First-principles data

optB88-vdW//rev-vdW-DF2 gives the elementary step CHCHO* + * → HCO* + CH* on Mo(321) (remark: the same calculation in rev-vdW-DF2 missed its lab check) an activation barrier from the adsorbed reactant of 0.97 eV. DD-PBE0 on HSE06 geometries predicts that a Te_Si-Va_Si pair in diamond cubic silicon (space group No. 227) (charge +1, spin 1/2, about Cs symmetry, nucleus: Si with 3 Si at 2.35 to 2.48 Å, 3.7 Å from the atom with the most spin, mean of 2 alike) (remark: the isotropic part lacks core polarization) has an isotropic ²⁹Si hyperfine coupling a of -28.5 MHz and an axial ²⁹Si hyperfine coupling b (A∥ = a + 2b) of -2.16 MHz. HSE06 (relaxed in HSE06) gives O-site vacancy in 2:1 In:Ga amorphous oxide (cation atomic ratio) (remark: a learned potential made the glass; probably too shallow; leaves out levels buried in the valence band; some of its traps are shallow in r2SCAN, and may ionise in a larger cell) a standard deviation over sites of the filled Kohn-Sham defect level (charge 0) of 0.32 eV. r2SCAN-D4/SMD//B3LYP-D4 gives Si-Si bond cleavage in Si(SiH₃)F₂-SiH₃ (a cluster model of silicon) by HF in aqueous solution (no further explicit waters, etchant at 1 mol/L, direct path with no adduct) (remark: this method missed its lab check) a Gibbs energy of the reactant complex relative to the separated reactants (25 °C) of 20.0 kJ/mol, a Gibbs energy of the transition state relative to the separated reactants (Si-F forms, Si-Si breaks and H transfer, 25 °C) of 144.2 kJ/mol and a Gibbs energy of the product complex relative to the separated reactants (25 °C) of -127.9 kJ/mol.